Simulation summary

At the rev-vdW-DF2 level, the reaction Ti(CH3)2Cp2* + H* → Ti(CH3)Cp2* + CH4* on Si-terminated C54-TiSi2(111) shows a Ti-C distance in the transition state (breaking bond) of 2.47 Å, a C-H distance in the transition state (forming bond) of 1.59 Å, a magnitude of the transition state's imaginary frequency (rigid slab) of 1016 cm-1, a net Bader charge on the adsorbate in the transition state of -0.03 e and a zero-point correction to the forward barrier of -0.02 eV. At the rev-vdW-DF2 level, the reaction TiCp2* → Ti(Cp)* + (Cp)* on Al-terminated Al3Ti(110) shows a Ti-C distance in the transition state (breaking bond) of 3.64 Å, a magnitude of the transition state's imaginary frequency (rigid slab) of 30 cm-1, a net Bader charge on the adsorbate in the transition state of -0.23 e and a zero-point correction to the forward barrier of 0.01 eV.